First-principles data

compound, system, theory, remark, result
bare monoclinic HfO2(001), "ordered monolayer of the phosphonic acid C6H2F5O3P (R-PO(OH)2 → RPO3H* + H*, R = pentafluorophenyl, H* on a surface anion), 3.79 molecules per nm², 2 per cell", r2SCAN+rVV10 on rev-vdW-DF2 geometries, "not checked against measurements; the surface may rebuild to a lower form; protons moved, so the layer isn't quite the equation's product; includes a rearrangement of the surface", energy of reaction per attached molecule starting from the unfunctionalised substrate and the gas (negative if downhill) -4.19 eV
α-cristobalite SiO2(101) with 4.9 NH2 per nm², "surface N atom (bonded to 2 H, and to O of the adsorbate; accepting an H bond from N, donating an H bond to N; 0.4 Å above the adsorbate-free surface's top heavy atom) beside reacted atomic O (turned into H2NO (with NH2 from the slab, on Si)), coverage 0.61 per nm²", r2SCAN ΔSCF on r2SCAN+rVV10 geometries, "its lab check passed, but had no case like this; one of several forms of this termination; the surface is metastable, as it has a lower form; other products may be lower", "N 1s core-level binding energy (CLBE, from the surface's pre-adsorption vacuum level, aligned to one measured peak) 404.90 eV"